Ta$_{5}$W$_{3}$ in P4/mmm, no. 123, uniaxially strained by -2.4% along [001]
functional: DFT (PBEsol)
electronic DOS in a window of about ±0.2 eV centered on the Fermi energy: 0.845 states/eV per atom
strain-induced change in total energy: 6.733 meV per atom
axial stress under uniaxial loading (tensile positive): -5.475 GPa

ZrTiMoCo in P4mm, no. 99
functional: DFT-LDA
electronic DOS in a window of about ±0.2 eV centered on the Fermi energy: 1.006 states/eV per atom
average band velocity magnitude at E$_{F}$: 2.698 10⁵ m/s
largest local spin magnetic moment μ$_{spin}$: 0.000 μB

Co$_{3}$Ge in Cmcm, no. 63, non-spin-polarized
functional: mBEEF
electronic DOS in a window of about ±0.2 eV centered on the Fermi energy: 1.683 states/eV per atom

Ta4RhSn in I422
functional: DFT-LDA
electronic DOS in a window of about ±0.2 eV centered on the Fermi energy: 0.820 states/eV per atom

SnAu in R-3m, no. 166
functional: OFR2
electronic DOS in a window of about ±0.2 eV centered on the Fermi energy: 0.427 states/eV per atom
average band velocity magnitude at E$_{F}$: 13.48 10⁵ m/s
relative energy vs. the P63/mmc polymorph: 37.00 meV per atom

PdCuAuIn in Pmmm, no. 47
functional: r2SCAN meta-GGA
electronic DOS in a window of about ±0.2 eV centered on the Fermi energy: 0.371 states/eV per atom
average band velocity magnitude at E$_{F}$: 7.750 10⁵ m/s

Gd2B3C2 in Cmmm, -0.75% uniaxial strain along [001]
functional: PBEsol+U
electronic DOS in a window of about ±0.2 eV centered on the Fermi energy: 0.295 states/eV per atom
degree of spin polarisation around E$_{F}$: -3.08 %
largest local spin magnetic moment μ$_{spin}$: 6.913 μB

LaSi$_{2}$ in I4$_{1}$/amd, no. 141, at the lattice parameters of CmSi2
functional: r2SCAN meta-GGA
electronic DOS in a window of about ±0.2 eV centered on the Fermi energy: 0.502 states/eV per atom